First-principles data

When the reaction [C2H3O2]* + Ru(tmm)(CO)3 → [C2H3O2]Ru(tmm)(CO)2* + CO (Ru(tmm)(CO)3 = tricarbonyl(trimethylenemethane)ruthenium) at a full inhibitor layer of acetic acid (bound by AcOH + OH* → C2H3O2* + H2O; 3.4 per nm²), less one molecule per cell, on amorphous SiO2 with 4.1 OH per 100 Å² of surface (in-plane cell area 1.45 nm², pressure of the gas 10 Pa) is calculated with transition-state theory on r2SCAN+rVV10 (remark: not checked against measurements; an unconfirmed saddle; one patch of a glass that a learned potential made; the slab has a lower form; with estimated vibrations), the log10 of the prefactor of the reaction from the adsorbed state in s⁻¹ (250 °C) is 12.5 and the log10 of the rate constant of the reaction from the adsorbed state in s⁻¹ (250 °C) is -5.7.

When the reaction [CH3O3S]* + HfCp(NMe2)3 → NMe2* + [CH3O3S]Hf(C5H5)(NMe2)2* (HfCp(NMe2)3 = (cyclopentadienyl)tris(dimethylamido)hafnium) at a full inhibitor layer of methanesulfonic acid (bound by MeSO3H + OH* → CH3SO3* + H2O; 4.2 per nm²), less one molecule per cell, on amorphous HfO2 with 6.7 OH per 100 Å² of surface (in-plane cell area 1.19 nm², pressure of the gas 10 Pa) is calculated with transition-state theory on r2SCAN+rVV10 (remark: not checked against measurements; from a constrained structure, not a true saddle; one patch of a glass that a learned potential made; the reference layer relaxed to a lower form; with estimated vibrations), the log10 of the prefactor of the reaction from the adsorbed state in s⁻¹ (250 °C) is 8.1 and the log10 of the rate constant of the reaction from the adsorbed state in s⁻¹ (250 °C) is -8.8.

When the reaction [C6H15O3Si]* + HfCp(NMe2)3 → NMe2* + [C6H15O3Si]Hf(C5H5)(NMe2)2* (HfCp(NMe2)3 = (cyclopentadienyl)tris(dimethylamido)hafnium) at a full inhibitor layer of trimethoxy(propyl)silane (bound by Si(nPr)(OMe)3 → SiC6H15O3* + ½ H2; 1.9 per nm²) on bare Ru(0001) (1.57 nm² cell, gas at 10 Pa) is calculated with transition-state theory on r2SCAN+rVV10 (remark: not checked against measurements; an unconfirmed saddle; with estimated vibrations), the log10 of the prefactor of the reaction from the adsorbed state in s⁻¹ (250 °C) is 8.4 and the log10 of the rate constant of the reaction from the adsorbed state in s⁻¹ (250 °C) is -13.8.

We ran transition-state theory on r2SCAN+rVV10 on the reaction RuCpEt(CO)2 → Ru(C5H5)Et(CO)* + CO (RuCpEt(CO)2 = dicarbonyl(cyclopentadienyl)(ethyl)ruthenium) at a full inhibitor layer of acetic acid (bound by AcOH + NH2* → C2H3O2* + NH3; 4.3 per nm²), less one molecule per cell, on a-Si3N4 with 4.3 NH2/nm² and 4.3 NH/nm² (in-plane cell area 1.16 nm², pressure of the gas 10 Pa) (remark: not checked against measurements; an unconfirmed saddle; its edge-sharing tetrahedra may be unusually reactive; one patch of a glass that a learned potential made; the slab has a lower form; with estimated vibrations) and found that its log10 of the prefactor of the reaction from the adsorbed state in s⁻¹ (250 °C) is 13.5 and its log10 of the rate constant of the reaction from the adsorbed state in s⁻¹ (250 °C) is -9.4.

When the reaction [C2H3O2]* + Ru(PhEt)(Et-chd) → [C2H3O2]Ru(PhEt)* + Et-chd (Ru(PhEt)(Et-chd) = (1-ethyl-1,4-cyclohexadiene)(ethylbenzene)ruthenium) at a full inhibitor layer of acetic acid (bound by AcOH → C2H3O2* + ½ H2; 5.6 per nm²) on clean (100) surface of TiN (in-plane cell area 1.78 nm², pressure of the gas 10 Pa) is calculated with transition-state theory on r2SCAN+rVV10 (remark: not checked against measurements; from a constrained structure, not a true saddle; its electronic state is in doubt; with estimated vibrations), the log10 of the prefactor of the reaction from the adsorbed state in s⁻¹ (250 °C) is 13.9 and the log10 of the rate constant of the reaction from the adsorbed state in s⁻¹ (250 °C) is -36.0.

When the reaction [S]* + HfCpCl3 → Cl* + [S]Hf(C5H5)Cl2* (HfCpCl3 = trichloro(cyclopentadienyl)hafnium) at a full inhibitor layer of butanethiol (bound by BuSH → C4H9* + S* + ½ H2; 2.7 per nm²) on clean W(110) (in-plane cell area 1.48 nm², pressure of the gas 10 Pa) is calculated with transition-state theory on r2SCAN+rVV10 (remark: not checked against measurements; an unconfirmed saddle; the top may be a constrained point on the way into the layer; with estimated vibrations), the log10 of the prefactor of the reaction from the adsorbed state in s⁻¹ (250 °C) is 12.2 and the log10 of the rate constant of the reaction from the adsorbed state in s⁻¹ (250 °C) is 3.3.

When the reaction O-[C4H12NSi]* + MoO2Cl2 → O-MoOCl2(O[C4H12NSi])* at a full inhibitor layer of (dimethylamino)trimethylsilane (bound by SiMe3(NMe2) → SiC4H12N* + CH3*; 0.9 per nm²) on clean, unfunctionalized surface of amorphous Al2O3 (in-plane cell area 1.11 nm², pressure of the gas 10 Pa) is calculated with transition-state theory on r2SCAN+rVV10 (remark: not checked against measurements; an unconfirmed saddle; one patch of a glass that a learned potential made; with estimated vibrations), the log10 of the prefactor of the reaction from the adsorbed state in s⁻¹ (400 °C) is 13.2 and the log10 of the rate constant of the reaction from the adsorbed state in s⁻¹ (400 °C) is -7.6.